We ran MACE-MPA-0 (machine-learned potential) on Ti2Pt2GeSi [R3m] (-0.8% biaxial strain in the (0001) plane) and found that its energy relative to the unstrained structure is 1.845 meV/atom and its mean biaxial stress (tension positive) is -2.104 GPa.
We ran GFN1-xTB (tight binding) on trigonal ordered Ge0.875Si0.125 [P3m1, trigonal] (-1% biaxial strain in the (0001) plane) and found that its energy relative to the unstrained structure is 2.279 meV/atom and its mean biaxial stress (tension positive) is -1.536 GPa.
When rock-salt YSe [Fm-3m] (-1% biaxial strain in the (001) plane) is calculated with MACE-MPA-0 (machine-learned potential), the energy relative to the unstrained structure is 3.147 meV/atom and the mean biaxial stress (tension positive) is -2.156 GPa.
When rutile TiO2 [P42/mnm] (+3.6% shear strain between [110] and [001]) is calculated with rigid-ion Morse (force field), the energy relative to the unstrained structure is 5.726 meV/atom and the shear stress σs is 4.875 GPa.
We ran MACE-MPA-0 (machine-learned potential) on Mg4MnO5 [R-3m] (+1.6% uniaxial strain along [0001]) and found that its energy relative to the unstrained structure is 2.210 meV/atom and its σ (uniaxial, tension positive) is 4.432 GPa.
When CsCl-type AlPt (+0.75% biaxial strain in the (001) plane) is calculated with MEAM (force field), the energy relative to the unstrained structure is 0.752 meV/atom and the mean biaxial stress (tension positive) is 1.074 GPa.
When trigonal W3CsCl9 [P-3, trigonal] (+1.6% biaxial strain in the (0001) plane, other dimensions held) is calculated with DFT (r2SCAN), the energy relative to the unstrained structure is 0.460 meV/atom and the mean biaxial stress (tension positive) is 0.378 GPa.
When monoclinic Ni6PtCo3Fe2 [Pm, monoclinic] (+2% biaxial strain in the (010) plane, other dimensions held) is calculated with DFT-PBEsol (remark: doubtful), the energy relative to the unstrained structure is 12.43 meV/atom.
When zinc-blende InN (-3% biaxial strain in the (001) plane) is calculated with DFT (LDA), the energy relative to the unstrained structure is 13.09 meV/atom and the mean biaxial stress (tension positive) is -4.720 GPa.
When orthorhombic Zn2NiMnTe4 [Pmm2, orthorhombic] (+2% biaxial strain in the (001) plane) is calculated with PET-OMat-S (machine-learned potential), the energy relative to the unstrained structure is 2.484 meV/atom and the mean biaxial stress (tension positive) is 0.719 GPa.
When rhombohedral ordered In0.5Ga0.5Sb0.75P0.25 [R3m, rhombohedral] (+1% biaxial strain in the (0001) plane) is calculated with PET-OMat-S (machine-learned potential), the energy relative to the unstrained structure is 1.593 meV/atom and the mean biaxial stress (tension positive) is 0.841 GPa.
We ran PET-OMAD-S (machine-learned potential) on half-Heusler MgCuBi [F-43m] (+0.75% biaxial strain in the (110) plane) and found that its energy relative to the unstrained structure is 0.771 meV/atom and its mean biaxial stress (tension positive) is 0.782 GPa.